Simulation summary

rev-vdW-DF2 run on Sn₃Ge₅S₄Se₄ (Pm), atomically thin sheet, 2 ML (remark: doubtful) finished: electron affinity (EA) = 4.52 eV
PBEsol run on hafnium dioxide (P4₂/nmc), (100) slab, 3.6 Å thin film finished: electron affinity (EA) = 2.18 eV; vs observed: HfO2 (phase not stated): electron affinity = 2.5 eV
PBE run on BaPbSn₂F₈, neutral fluorine-site vacancy (V_F) (site 4 of 4) in a sheet, supercell size: 24 atoms (remark: doubtful) finished: electron affinity (EA) = 2.27 eV
PBEsol run on Ta2O5 (Pmmn), (010) surface, 13.0 Å film finished: electron affinity (EA) = 4.75 eV; vs observed: Ta2O5 (phase not stated): electron affinity = 3.3 eV
TPSS run on ordered PbTe₀.₅S₀.₅ (P4/mmm), (110) slab, 6.3 Å thin film finished: electron affinity (EA) = 3.48 eV
HSE03 run on ordered InP₀.₅As₀.₅ (P3m1), (112̄0) slab, 6.4 Å thin film finished: electron affinity (EA) = 4.02 eV
r2SCAN run on ordered Sc₀.₇₅In₀.₂₅N (R3̄m), (112̄0) slab, 6.4 Å thin film finished: electron affinity (EA) = 2.86 eV
PBE0@PBE run on aluminum arsenide, thin film exposing the (110) face, ~12 Å thick finished: electron affinity (EA) = 3.77 eV
AM05 run on indium(III) phosphide, thin film exposing the (110) face, roughly 10 Å in thickness, outermost P sites occupied by Sb finished: electron affinity (EA) = 3.86 eV
LDA run on Ga₂NAs (R3m), (112̄0) slab, 5.4 Å thin film finished: electron affinity (EA) = 4.75 eV
r2SCAN run on chalcostibite CuSbS2 (Pnma), (100) surface, 9.0 Å film finished: electron affinity (EA) = 4.72 eV; vs observed: CuSbS2 (Pnma): electron affinity = 3.43 eV (XPS)
LDA run on Al₂NP (R3m), (112̄0) slab, 5.2 Å thin film finished: electron affinity (EA) = 4.58 eV